Simulation summary

compound; space group; functional; calculated E_gap [eV]; expt.
strontium metatantalate; Pbam, #55; DFT-r2SCAN; 3.6; SrTa2O6 (orthorhombic, Pnma): band gap = 4.4 eV